Computed values

With revPBE, we obtain for ordered GaAl0.5In0.5O3 (No. 146) (remark: doubtful: it includes the strain energy of another functional's geometry) an energy of mixing ΔE_mix (reference states: GaAlO3 and GaInO3, both in space group R-3) of 28.91 meV/atom.